Simulation summary

the ruthenium aluminum silicide Ru5AlSi4 (P4/mmm) was studied in DFT-r2SCAN, where its unscreened plasma energy of free electrons equals 5.48 eV, its least unscreened plasma energy over polarisations equals 4.66 eV, its sunlight absorbed by an opaque piece equals 48 %, its daylight through a 10 nm film equals 38 % and its mean interband ε2 from 800 to 2500 nm equals 9.9.
Within DFT-r2SCAN, FeRh2Cu intermetallic (Fm-3m) is found to have a permittivity at 633 nm (ε1) of -6.3 and a permittivity at 633 nm (ε2) of 33.
Within r2SCAN+rVV10, NH4InBr3 (P-1) is found to have a formation energy of -0.68 eV/atom.
Sr5CaAg6 intermetallic (Immm) was studied in DFT-r2SCAN, where its mean Bader charge (Sr) equals 1.28 e, its mean Bader charge (Ca) equals 1.34 e and its mean Bader charge (Ag) equals -1.29 e.
Within r2SCAN+rVV10, potassium oxopentachlororhenate(V) (Pnma) is found to have a gap slope with pressure of -48.8 meV/GPa, a calculated gap slope with log volume of 0.95 eV, a calculated least direct gap slope with log volume of 0.95 eV and a hydrostatic bulk modulus of 19.4 GPa.
Mn2SeBr2 (R-3m) was studied in r2SCAN+rVV10, where its hole mass (in the ab plane) equals 0.84 m_e and its hole mass (along c) equals 17 m_e.
La2Pd2Ag3 intermetallic (C2/m) was studied in DFT-r2SCAN, where its wavelength (dip in reflectance) equals 440 nm and its reflectance (dip in reflectance) equals 41 %.
Within r2SCAN+rVV10, BaPtBi intermetallic (P63/mmc) is found to have a net spin moment (with spin-orbit coupling) of 0.15 μB per formula unit.